## Nb3W4Mo (P4/mmm), -3% uniaxial strain along [110]
TPSS results
reflectance R at λ = 589 nm: 58.92 %
imaginary part of the refractive index at 589 nm: 3.720
real refractive index (193 nm): 1.006
imaginary part of the refractive index at 193 nm: 3.182